Computed values

compound; symmetry; case; method; change in total supercell magnetisation on introducing a vacancy [μB]
vanadium gallium aluminum nitride V4GaAlN2; P-6m2; neutral N vacancy (Vac(N)); r2SCAN meta-GGA; 0.05
Ag1 Pt1 S2 Sb1; Cmc21; neutral S vacancy (VS); r2SCAN meta-GGA; 0.00
sodium tin telluride NaSn2Te3; C2/m; neutral Te vacancy (VTe); r2SCAN+rVV10; 0.00
scandium iridium oxide Sc6IrO12; R-3; neutral O vacancy (VO); r2SCAN meta-GGA; -2
B1 Ba1 F2 Ga1 O3; P63/m; neutral O vacancy (VO); r2SCAN meta-GGA; 0.00
ordered AuIn0.5Ga0.5; P21/m; neutral In vacancy (VIn); r2SCAN meta-GGA; 0.00
SrPbTi2O6; Amm2; neutral O vacancy; r2SCAN+U; 0.00
Al1 B1 Ca1 O4; Ccc2; neutral O vacancy (VO); r2SCAN meta-GGA; 0.00
scandium iridium oxide Sc2Ir2O7; Fd-3m; neutral O vacancy (VO); r2SCAN meta-GGA; 0.01
double perovskite Bi2NiMnO6; P21/c; neutral O vacancy (VO); r2SCAN meta-GGA; 0.00
F1 H3 K1 O4 P1; P21/c; neutral O vacancy (VO); r2SCAN meta-GGA; 0.00
ordered CdTe0.25Se0.75; P-43m; neutral Te vacancy (VTe); r2SCAN+rVV10; 0.00
lithium chromium titanium nitride LiCrTi2N4; Imma; neutral N vacancy (VN); r2SCAN meta-GGA; 0.91
Ca1 Hf1 O7 Si2; C2; neutral O vacancy (VO); r2SCAN meta-GGA; 0.00
titanium rhodium silicide TiRhSi; Pnma; neutral Ti vacancy (VTi); r2SCAN meta-GGA; 0.00
antifluorite Mg2Ge; Fm-3m; neutral Mg vacancy (VMg); r2SCAN meta-GGA; 0.00
sodium lead sulfide Na2Pb2S3; C2/m; neutral Pb vacancy (VPb); r2SCAN+rVV10; 0.00
Sc6GaTe3S2; C2/m; neutral Ga vacancy; r2SCAN+rVV10; 0.00
NbVO5; Pnma; neutral O vacancy; r2SCAN meta-GGA; 1.11
Ba1 Se2 Te1; Pm; neutral Te vacancy (VTe); r2SCAN+rVV10; 0.00
La2Au6Sn intermetallic; P-3m1; neutral Sn vacancy (VSn); r2SCAN meta-GGA; 0.00
lanthanum iron gallium oxide La2FeGaO6; P21/c; neutral O vacancy (VO); r2SCAN+U; 0.00
rock-salt MnN; -; neutral N vacancy (VN); r2SCAN meta-GGA; 0.04
MgVSi2O6; C2/c; neutral O vacancy; r2SCAN+U; 0.00
antiperovskite Sc3AlN; -; neutral N vacancy (VN); r2SCAN meta-GGA; 0.00
Rb2Ag2HfSe4; C222; neutral Hf vacancy; r2SCAN+rVV10; 0.00
mercury cadmium gallium selenide HgCd4Ga2Se8; P2; neutral Ga vacancy (VGa); r2SCAN+rVV10; 1
Ca5 Sb2 Te2; Cmce; neutral Te vacancy (VTe); r2SCAN+rVV10; 0.00
Ge1 Pd1 Te4; P2/m; neutral Ge vacancy (VGe); r2SCAN+rVV10; 0.00
antiperovskite Ti3InN; -; neutral N vacancy (VN); r2SCAN meta-GGA; 2
yttrium lead oxide Y2PbO; I-42d; neutral Y vacancy (VY); r2SCAN meta-GGA; 0.00
As1 Ca3 N1; Pnma; neutral N vacancy (VN); r2SCAN+rVV10; 0.00